Computed values

compound; system; functional; remark; migration barrier (along [1 -1 0]) [eV]
rutile stannic oxide; migration of the nitrogen interstitial, singly positive, unpaired electrons: 2; RPA+ on r²SCAN's orbitals; "If the spin changes on the way, to 0 unpaired electrons, the barrier in r2SCAN could be as low as 1.06 eV; If the spin changes on the way, to 0 unpaired electrons, the barrier in HSE06 could be as low as 1.03 eV; this method missed its lab check"; 1.25